First-principles data

## Ta2Fe3Ni (R-3m), spins parallel
LDA results
net spin moment: 0.47 Bohr magnetons per atom

## monoclinic SrMg3PbN4 (Cm)
PET-OMat-S (machine-learned potential) results
volume per atom: 15.1 Å³/atom

## TiRh7 (Fm-3m), -2% biaxial strain in the (110) plane
r²SCAN results
average in-plane stress (σ_xx + σ_yy)/2 (tensile > 0): -12.25 GPa

## monoclinic Cd4ZnSTe4 (Cm)
PET-OMAD-S (machine-learned potential) results
bulk modulus B_0: 44 GPa

## Ir2AgRh3Ni2Al8 (Amm2)
r²SCAN results
volume per atom: 13.3 Å³/atom

## cubic VCrMnGe (F-43m)
r²SCAN results
remark: doubtful
net spin moment: 0.50 Bohr magnetons per atom

## orthorhombic CdZnTe2 (Pna21), -3.6% uniaxial strain along [001]
r²SCAN results
harmonic mean of the directional hole effective masses: 0.235 m0
strain energy per atom: 9.566 meV atom⁻¹
σ (uniaxial, tension positive): -2.552 GPa

## monoclinic Fe2Ir3 (C2/m), spins parallel
r²SCAN results
mean density of states in a window of roughly ±0.4 eV centred on E_F: 0.913 states/eV per atom
spin polarisation of the electronic states near the Fermi level: -13.65 %
largest on-site spin moment: 3.073 μB

## cubic HfIr3 (Pm-3m), at 2 GPa
r²SCAN results
c44: 228.6 GPa
ν_VRH: 0.265
speed of sound (longitudinal, polycrystalline): 5.119 km s⁻¹
speed of sound (shear waves, polycrystal): 2.895 km s⁻¹
θ_D^el: 386.8 K

## triclinic C28H12F4N4O2S2 (P-1), at 1 GPa
LDA results
remark: doubtful: the gap is so narrow that the bands may be inverted
harmonic mean of the directional hole effective masses: 1.419 m0

## trigonal HfSn3S6Se2 (P3m1)
r2SCAN0 results
photon energy at which the absorption coefficient reaches 10 μm⁻¹: 3.634 eV
reflectivity R(λ = 589 nm): 21.43 %
refractive index at 589 nm: 2.724
optical constant k at λ = 589 nm: 0.000
refractive index at 193 nm: 2.820
optical constant k at λ = 193 nm: 1.448

## Au2CuPbTe4 (I-42m)
PET-MAD-S 1.6 (machine-learned potential) results
remark: without LO-TO splitting
highest optical phonon frequency at Γ: 178 cm-1

## rhombohedral InAsS2 (R-3m)
AM05 results
mean density of states in a window of roughly ±0.2 eV centred on E_F: 0.194 states/eV per atom
average Fermi velocity: 7.820 10⁵ m/s

## monoclinic Li2HgSiSSe3 (Cm)
optB88-vdW+U results
effective mass of electrons: 0.19 m0

## HgZn4S2Se3 (R3m), -0.8% biaxial strain in the (10-10) plane
r²SCAN results
volume per atom: 22.5 Å³/atom

## cubic CaAg (Pm-3m)
r²SCAN results
crystallographic density D_x: 4.905 g/cm3
⟨d_NN⟩: 3.192 Å
cell length a: 3.686 Å
average of the 8 shortest interatomic distances from the Ag site: 3.192 Å

## Nb6Co7 μ phase, +2% uniaxial strain along [0001]
PBEsol results
mean density of states in a window of roughly ±0.4 eV centred on E_F: 1.317 states/eV per atom
strain energy per atom: 4.952 meV atom⁻¹
σ (uniaxial, tension positive): 6.102 GPa

## cubic AlFe2Si (Fm-3m)
PBEsol+DMFT results
largest lasting magnetic moment of any d shell in the paramagnetic regime: 0.208 μB
maximum equal-time d-shell moment: 1.589 μB
quasiparticle mass enhancement factor m*/m_b: 1.360

## Mg4ZnCdSe6 (C2)
LDA results
remark: doubtful: it includes the strain energy of another functional's geometry
formation energy per atom: -0.98 eV per atom

## monoclinic KAgGe2H6 (Pm)
HSE06 results
volume per atom: 18.8 Å³/atom

## trigonal B6PBi3Sb2 (P3m1), +0.8% uniaxial strain along [1-100]
HSEsol results
computed direct band gap: 0.382 eV

## Mo2S2SeTe, free-standing 2D crystal, +2.4% biaxial strain in its plane
r²SCAN results
harmonic mean of the directional hole effective masses: 2.208 m0
strain energy per atom: 14.99 meV atom⁻¹
avg. in-plane σ_2D (tension > 0): 3.166 N/m

## monoclinic ZrTa3Pt2Ge4 (Cm), -0.5% uniaxial strain along [001]
r²SCAN results
longest Ge–neighbour distance in the first coordination sphere: 2.931 Å
average strain perpendicular to the loading direction: 0.180 %

## rhombohedral BeHgZn2Se4 (R3m)
r²SCAN results
formation energy per atom: -0.65 eV per atom

## triclinic PdO2F2 (P-1), at 0.5 GPa
evGW0@PBEsol results
computed VBM–CBM gap: 2.78 eV

## BaCdNH (P63mc)
PET-MAD-S 1.6 (machine-learned potential) results
min. optical phonon freq. at Γ (imag. as negative): 42.15 cm-1

## SrPd5Ge2 (Immm)
PBEsol results
mean density of states in a window of roughly ±0.2 eV centred on E_F: 0.412 states/eV per atom

## orthorhombic CdMg3O4 (Pmm2)
LDA results
effective mass of electrons: 0.30 m0

## monoclinic La2Si2O7 (C2/m), at 10 GPa
HSE06 results
computed VBM–CBM gap: 6.33 eV

## rhombohedral LuInSe2 (R3m)
r²SCAN results
formation energy per atom: -1.43 eV per atom

## In5N2Sb3 (Imm2), at 3 GPa
r²SCAN results
volume per atom: 22.5 Å³/atom

## 4H-SnS2, at 8 GPa
TASK results
photon energy at which the absorption coefficient reaches 10 μm⁻¹: 2.961 eV
reflectivity R(λ = 589 nm): 24.80 %
refractive index at 589 nm: 2.984
optical constant k at λ = 589 nm: 0.005
refractive index at 193 nm: 3.239
optical constant k at λ = 193 nm: 1.669
observed: SnS2 (P-3m1) at ambient pressure: refractive index 2.16 (along c)